Compound; Symmetry; Case; Method; Remark; Isotropic hyperfine constant a_iso of vanadium-51 [MHz]; Vanadium-51 axial hyperfine parameter b (with A∥ = a + 2b) [MHz]
zinc-blende SiGe; -; vanadium at an interstitial site, an ordered alloy, charge +2, spin 3/2, about Td symmetry, nucleus: V with 4 Si at 2.51 Å and 6 Ge at 2.81 to 2.82 Å, part of the defect and with the most spin; PBEsol on HSE06 geometries; "transition-metal guests' couplings missed their lab check; the orbital term is left out, and may be large"; -49.6; 0.00
4H-carborundum; -; vanadium substitutional on Si next to an As substitutional on Si, 4H polytype, charge 0, spin 1, on the hexagonal site of Si and the quasi-cubic site of Si, about Cs symmetry, nucleus: V with 4 C at 2.01 to 2.07 Å, part of the defect and with the most spin; hybrid DFT (HSE06); "transition-metal guests' couplings missed their lab check; the orbital term is left out, and may be large"; -71.9; 14.9
beta-Ga2O3; C2/m; vanadium (V, which isn't a vacancy) on Ga's site, charge +1, spin 1/2, on the Ga site with 6 O at a mean 2.00 Å, about Cs symmetry, nucleus: V with 6 O at 1.87 to 2.07 Å, part of the defect and with the most spin; PBEsol on HSE06 geometries; "transition-metal guests' couplings missed their lab check; the orbital term is left out, and may be large"; -101; -99.9